DFT results

Within DD-RSH-CAM, Rh on Hf's site in HfZrO4 [P-1] (an ordered alloy) (remark: this charge state isn't settled) is found to have a shortest Rh–O bond length, q = +5 of 1.84 Å, an off-centre displacement of the Rh atom at charge +5 of 0.34 Å, a shortest Rh–O bond length, q = +3 of 1.84 Å, an off-centre displacement of the Rh atom at charge +3 of 0.42 Å, a shortest Rh–O bond length, q = +1 of 1.91 Å and an off-centre displacement of the Rh atom at charge +1 of 0.29 Å.